Task: estimate the r²SCAN+D3(BJ) result for CsKLaBiTe4 [P2/m, no. 10] (remark: doubtful: it includes the strain energy of another functional's geometry).
Answer: ΔE_f -1.22 eV per atom

Q: What does rVV10 give for oxygen (O) [P41212, no. 92] (4 GPa)?
A: The volume is 13.1 Å³ per atom.